Simulation summary

Ba₄GdTc₃O₁₂ [#12]
functional: r2SCAN
partial DOS of Ba 5d states at EF per eV and Ba atom: 0.031
partial DOS of Gd 5d states at EF per eV and Gd atom: 0.025
partial DOS of Gd 4f states at EF per eV and Gd atom: 0.028
partial DOS of Tc 4d states at EF per eV and Tc atom: 0.78
partial DOS of O 2p states at EF per eV and O atom: 0.12